At the DFT-PBEsol level, V2WO8 (Cmm2, no. 35) (under biaxial strain of -1% in the (001) plane) shows a hole effective mass (harmonic mean over directions) of 1.820 m0, a strain energy E_s of 3.228 meV per atom and an average in-plane stress (tensile positive) of -3.947 GPa.
According to rVV10, CBr3F3Ge (C2/m) (at 3 GPa) (remark: doubtful) has a hole effective mass (harmonic mean over directions) of 1.557 m0.
According to DFT-HSE06, CuFeBr2I2 (P1) (+2% biaxial strain in the (010) plane, other dimensions held) has a hole effective mass (harmonic mean over directions) of 2.569 m0, a largest atomic spin magnetic moment of 3.934 μB, a strain energy E_s of 1.385 meV per atom and an average in-plane stress (tensile positive) of 0.278 GPa.
At the MGGAC level, CSe2 (Pbcn, no. 60) (remark: doubtful) shows a hole effective mass (harmonic mean over directions) of 1.065 m0.